First-principles data

Formula; Space group; Functional; Remark; Heat of formation [eV/atom]
ordered Mo0.5W0.5NbS2Se2; Pmm2, no. 25; LDA; doubtful: it includes the strain energy of another functional's geometry; -1.0
Ba3Sc2ZrS7O2; C2/m, no. 12; r2SCAN; -; -2.4
LiIn2AsS2; I-4m2, no. 119; PBEsol; -; -0.7
half-Heusler LiAlSi; -; PBEsol; -; -0.2